Simulation summary

| Compound | System | Method | Remark | Smallest-magnitude principal value of the ¹¹B hyperfine tensor [MHz] | Boron-11 HFC principal value (second largest in magnitude) [MHz] | Largest-magnitude principal value of A(¹¹B) [MHz] | Core-polarization correction to the ¹¹B Fermi-contact hyperfine coupling [MHz] |
|---|---|---|---|---|---|---|---|
| zinc-blende boron nitride | complex formed by a substitutional O impurity at the N site and a N-site vacancy (O_{N}–V_{N}), charge +1, spin 1/2, about Cs symmetry, nucleus: B with 3 N at 1.51 to 1.52 Å, 2.49 Å from the atom with the most spin, mean of 2 alike | HSE06 | this charge is never the stable one; in a test radical the isotropic part was over 25% off the all-electron value | 26.1 | 26.6 | 49.1 | -8.88 |